As2 C1 Sc6 in P2_1/c
functional: r2SCAN
volume per atom: 19.5 Å³ per atom